Task: estimate the r2SCAN ΔSCF on r2SCAN+rVV10 geometries result for a surface Ge atom (bonded to 3 Ge, and to O of the adsorbate; 0.6 Å below the adsorbate-free surface's top heavy atom) beside intact adsorbed HCOOH on unpassivated germanium (100) in the p(2×2) tilted-dimer structure (θ = 0.78 nm⁻²) (remark: a 3p hole stands in for the 3d one).
Answer: Ge 3d5/2 BE (vs. E_vac of the adsorbate-free surface, one-point calibration to experiment) 34.29 eV, ΔEB(Ge 3d5/2) relative to the substrate line 0.49 eV, initial-state contribution to the Ge 3d5/2 core-level shift relative to the substrate peak 0.34 eV and ΔBE_final(Ge 3d5/2) vs. substrate peak 0.15 eV

Task: estimate the PBEsol ΔSCF on r2SCAN+rVV10 geometries result for a surface Ge atom (bonded to H and 2 Ge, and to Si of the adsorbate; 0.1 Å above the adsorbate-free surface's top heavy atom) beside reacted SiH2 (inserted into a surface Ge-Si bond) on (2×1)-reconstructed Si0.5Ge0.5(100) with each dimer atom capped by a single H (θ = 0.82 nm⁻²) (remark: its lab check passed, but had no case like this; one random arrangement of the alloy; a 3p hole stands in for the 3d one; other products may be lower).
Answer: Ge 3d5/2 BE (vs. E_vac of the adsorbate-free surface, one-point calibration to experiment) 33.92 eV and ΔEB(Ge 3d5/2) relative to the substrate line 0.23 eV

Task: estimate the r2SCAN ΔSCF on r2SCAN+rVV10 geometries result for a Ge atom (bonded to 4 Cl, and to O of the surface) of intact adsorbed GeCl4 on OH-terminated amorphous Al2O3 (7.2 OH nm⁻²) (θ = 0.90 nm⁻²) (remark: its lab check passed, but had no case like this; one small patch, and a learned potential made the glass; the surface is metastable, as it has a lower form; a 3p hole stands in for the 3d one; a bond of the surface opens).
Answer: Ge 3d5/2 BE (vs. E_vac of the adsorbate-free surface, one-point calibration to experiment) 37.52 eV